RPA@PBEsol predicts that Fe3Ni4Pd in Cmmm, no. 65 (remark: doubtful: it includes the strain energy of another functional's geometry) has an energy of mixing from Fe3Pd5 and Fe3Ni5 in the Cmmm structure of 22.67 meV/atom.